First-principles data

Task: estimate the r²SCAN molecular dynamics result for the recoil ejection of Hf from the surface of reconstructed bare m-HfO2 (001) doped with S on O sites (11.4 nm⁻²) (surface-normal outward recoil, Hf with 2 Hf-O / 5 Hf-S bonds to the surface, 1.36 Å below the topmost atom, lateral cell 1.06 nm², 0 K) (remark: not checked against measurements; it probably has to squeeze past another atom; from the kinematics of one elastic head-on hit from behind, so not a sputtering threshold).
Answer: minimum He ion energy needed to transfer the threshold recoil energy 240 eV, minimum Ne ion energy needed to transfer the threshold recoil energy 56.5 eV, minimum Ar ion energy needed to transfer the threshold recoil energy 34.5 eV, minimum Kr ion energy needed to transfer the threshold recoil energy 23.7 eV, minimum Xe ion energy needed to transfer the threshold recoil energy 21.1 eV and critical electron-beam energy for recoil ejection 895 keV

Task: estimate the r²SCAN molecular dynamics result for the recoil ejection of N from the surface of clean GaN(10-10) (0.99 nm² slab at 0 K, N launched along the outward normal from 0.91 Å below the top atom, 4 bonds to substrate Ga) (remark: not checked against measurements; from the kinematics of one elastic head-on hit from behind, so not a sputtering threshold).
Answer: minimum He ion energy needed to transfer the threshold recoil energy 12.9 eV, minimum Ne ion energy needed to transfer the threshold recoil energy 9.22 eV, minimum Ar ion energy needed to transfer the threshold recoil energy 11.6 eV, minimum Kr ion energy needed to transfer the threshold recoil energy 18.2 eV, minimum Xe ion energy needed to transfer the threshold recoil energy 25.6 eV and critical electron-beam energy for recoil ejection 54.1 keV

Q: What does r²SCAN molecular dynamics give for the recoil ejection of H from the surface of clean Si(100)-p(2×2) buckled-dimer surface after addition of 0.8 HBr per nm² (H atom 0.63 Å below the topmost atom, with 1 H-Si bond to the surface, recoil along the outward surface normal, 1.18 nm² cell, 0 K) (remark: this method missed its lab check on differences between elements' cohesive energies; from the kinematics of one elastic head-on hit from behind, so not a sputtering threshold)?
A: The minimum He ion energy needed to transfer the threshold recoil energy is 5.59 eV, the minimum Ne ion energy needed to transfer the threshold recoil energy is 19.8 eV, the minimum Ar ion energy needed to transfer the threshold recoil energy is 37.4 eV, the minimum Kr ion energy needed to transfer the threshold recoil energy is 76.4 eV, the minimum Xe ion energy needed to transfer the threshold recoil energy is 119 eV and the critical electron-beam energy for recoil ejection is 1.65 keV.

Task: estimate the r²SCAN molecular dynamics result for the recoil ejection of Co from the surface of pristine Co(0001) (kick 50° from the outward normal at a random open azimuth to the outermost Co, which has 9 Co–Co bonds to the surface, 0.63 nm² cell at 0 K) (remark: this method missed its lab check on differences between elements' cohesive energies; it probably has to squeeze past another atom; a weaker kick sends it skimming sideways, and might free it in the end; from the kinematics of one elastic head-on hit from behind, so not a sputtering threshold).
Answer: minimum He ion energy needed to transfer the threshold recoil energy 34.8 eV, minimum Ne ion energy needed to transfer the threshold recoil energy 10.9 eV, minimum Ar ion energy needed to transfer the threshold recoil energy 8.61 eV, minimum Kr ion energy needed to transfer the threshold recoil energy 8.55 eV, minimum Xe ion energy needed to transfer the threshold recoil energy 9.69 eV and critical electron-beam energy for recoil ejection 188 keV

Task: estimate the r²SCAN molecular dynamics result for the recoil ejection of Cl from the surface of NH2- and NH-bearing amorphous Si3N4 in reconstructed form, with HCl added at 0.9 per nm² (Cl atom 0.42 Å below the topmost atom, with 1 Cl-Si bond to the surface, recoil along the outward surface normal, 1.16 nm² cell, 0 K) (remark: not checked against measurements; the fragment may still share charge with the slab where its flight was stopped; a learned potential made the glass; from the kinematics of one elastic head-on hit from behind, so not a sputtering threshold).
Answer: minimum He ion energy needed to transfer the threshold recoil energy 16.1 eV, minimum Ne ion energy needed to transfer the threshold recoil energy 6.35 eV, minimum Ar ion energy needed to transfer the threshold recoil energy 5.89 eV, minimum Kr ion energy needed to transfer the threshold recoil energy 7.03 eV, minimum Xe ion energy needed to transfer the threshold recoil energy 8.77 eV and critical electron-beam energy for recoil ejection 87.4 keV

Q: What does r²SCAN molecular dynamics give for the recoil ejection of Mo from the surface of initially clean Mo(110) with 3.6 F atoms added per nm² (kick along the outward normal to Mo, 10 Mo-Mo and 1 Mo-F bonds to the surface, 1.43 Å below the highest atom, 0.84 nm² cell at 0 K) (remark: this method missed its lab check on differences between elements' cohesive energies; it probably has to squeeze past another atom; from the kinematics of one elastic head-on hit from behind, so not a sputtering threshold)?
A: The minimum He ion energy needed to transfer the threshold recoil energy is 52.8 eV, the minimum Ne ion energy needed to transfer the threshold recoil energy is 14.1 eV, the minimum Ar ion energy needed to transfer the threshold recoil energy is 9.77 eV, the minimum Kr ion energy needed to transfer the threshold recoil energy is 8.15 eV, the minimum Xe ion energy needed to transfer the threshold recoil energy is 8.32 eV and the critical electron-beam energy for recoil ejection is 279 keV.